Simulation summary

compound	case	theory	remark	luminescence band maximum for radiative capture of a hole by the defect with charge +1 [eV]
hexagonal gallium nitride	substitutional Ta impurity at the Ga site ($\mathrm{Ta_{Ga}}$)	r2SCAN with HSE06 band edges + a polaron self-interaction correction	such peaks were too low in GaN	2.26